First-principles data

When Co2Pt3Cu7 [No. 65] is calculated with r2SCAN+rVV10 (remark: doubtful: it includes the strain energy of another functional's geometry), the energy of mixing from Co5Cu7 and Pt5Cu7 in the Cmmm structure is -48.25 meV/atom.